Simulation summary

At the MPB, on r²SCAN+rVV10 with the gap of HSE06 level, tetragonal In2GeTe4 in I-4 (remark: the shortest wavelength that was tried) shows a shortest wavelength with anomalous dispersion in a waveguide of 1303 nm. At the MPB, on r²SCAN with the gap of HSE06 level, trigonal ZrBaTeO6 in P-31c shows a shortest wavelength with anomalous dispersion in a waveguide of 636 nm. At the MPB, on r²SCAN with the gap of HSE06 level, alpha-Al4SiC4 (remark: the shortest wavelength that was tried) shows a shortest wavelength with anomalous dispersion in a waveguide of 713 nm. At the MPB, on r²SCAN with the gap of HSE06 level, orthorhombic strontium indate in Pnma shows a shortest wavelength with anomalous dispersion in a waveguide of 659 nm. At the MPB, on r²SCAN with the gap of HSE06 level, zircon (ZrSiO4) shows a shortest wavelength with anomalous dispersion in a waveguide of 539 nm. According to MPB, on r²SCAN+rVV10 with the gap of HSE06, tetragonal CdRb2GeTe4 in I-42m (remark: the shortest wavelength that was tried) has a shortest wavelength with anomalous dispersion in a waveguide of 1059 nm. At the MPB, on r²SCAN with the gap of HSE06 level, melilite-type strontium zinc silicate shows a shortest wavelength with anomalous dispersion in a waveguide of 610 nm. According to MPB, on r²SCAN with the gap of HSE06, monoclinic In2Ba4O7 in P21/c has a shortest wavelength with anomalous dispersion in a waveguide of 707 nm. At the MPB, on r²SCAN with the gap of HSE06 level, orthorhombic InYBa2Te5 in Cmc21 shows a shortest wavelength with anomalous dispersion in a waveguide of 1061 nm. At the MPB, on r²SCAN with the gap of HSE06 level, monoclinic barium dititanate in C2 shows a shortest wavelength with anomalous dispersion in a waveguide of 623 nm. According to MPB, on r²SCAN+rVV10 with the gap of HSE06, rhombohedral Al2Mg3S6 in R3 has a shortest wavelength with anomalous dispersion in a waveguide of 702 nm. At the MPB, on r²SCAN+rVV10 with the gap of G₀W₀@r²SCAN level, tetragonal ordered MgTe0.75Se0.25 in P-4m2 (gap: G0W0) shows a shortest wavelength with anomalous dispersion in a waveguide of 724 nm.